Calculated properties

According to PBE0-D3(BJ)/SMD//B3LYP-D4 with 12 explicit outer waters, the conversion of [Sn(C6H6O7)(OH)2(H2O)2] to [Sn(C6H5O7)(OH)2(H2O)]⁻ in water by H⁺ dissociation coupled with H2O elimination (ligand, in any protonation state: citrate) (remark: the same calculation in ωB97M-V/SMD missed its lab check; the method's mean absolute error on like measurements is 2.2 log units) has a pKa (25 °C) of -1.3.